## H-Si(111) surface with each top Si atom singly terminated, etch step (*Si)3SiBr + HF(g) → (*Si)2SiBrF + *SiH (HF breaking the Si-Si back bond), 1.15 nm² slab model
HSE06-D3(BJ)//r2SCAN+rVV10 results
remark: r2SCAN+rVV10 missed its lab check on barriers; other bonds change too
activation energy Ea with respect to the adsorbed reactant state: 2.29 eV
ΔETS vs. isolated reactants: 2.08 eV
reverse activation barrier: 2.03 eV

## α-cristobalite SiO2(101) with 4.9 Q3 silanols per nm², etch step (*O)2SiF2 + HF(g) + HF(g) → (*O)SiF3 + *OH + HF(g) (HF breaking the Si-O back bond, with a second HF as the proton's relay; once the site has reacted with 1 HF), A = 1.63 nm² per surface cell
ωB97M-V//r2SCAN+rVV10 with a CCSD(T) cluster correction results
remark: r2SCAN+rVV10 missed its lab check on barriers; a higher saddle may lie on the way
energy barrier from the adsorbed state: 1.65 eV
ΔETS (relative to the separated reactants): 0.45 eV
Ea,rev (from the adsorbed products): 1.22 eV

## bare TiN(100), reaction CHO2* → CHO* + O* at a full inhibitor layer of HCOOH (bound by HCOOH → CHO2* + ½ H2; 5.6 per nm²), 1.78 nm² cell
rev-vdW-DF2//r2SCAN+rVV10 results
remark: r2SCAN+rVV10 missed its lab check on layers' densities and losses
kinetic barrier: 2.43 eV

## amorphous Si3N4 with surface densities of 4.3 NH2 and 4.3 NH per nm², reaction pyrrole → NC4H4* + H* (by N-H scission, opening one of the surface's Si-N bonds), slab cell with a surface area of 1.16 nm²
r2SCAN+rVV10 results
remark: this method missed its lab check on barriers; a lower path may exist; its edge-sharing tetrahedra may be unusually reactive; one patch of a glass that a learned potential made; the slab has a lower form
reaction barrier from the adsorbed state: 1.53 eV
saddle-point energy relative to the isolated reactants: 0.73 eV